Computed values

At the MACE-MPA-0 (machine-learned potential) level, La8Zn (I4/mmm) shows a bulk modulus B of 27 GPa.
At the GGA-PBEsol level, MnFeSi (P-62m) shows a bulk modulus B of 194 GPa.